Computed values

## Nb [Im-3m], freestanding (110) thin film (t = 0.7 nm), 3 atomic layers thick, top surface covered by an ordered fluorine overlayer at 6.4 atoms nm⁻²
DFT-r2SCAN results
remark: not checked against measurements
adsorption energy per F atom (against ½ F2, negative if bound, without zero-point energy): -4.99 eV

## MoP [P-6m2], freestanding (0001) thin film (t = 3.02 nm), 19 atomic layers thick, Mo-terminated top and bottom, top side covered with 5.5 ordered F adatoms per nm²
PBEsol on rescaled r2SCAN geometries results
remark: not checked against measurements
adsorption energy per F atom (against ½ F2, negative if bound, without zero-point energy): -4.08 eV